DFT results

As2Si3O9 (P63/m)
functional: PBE+D3(BJ)
volume: 13.5 Å³ per atom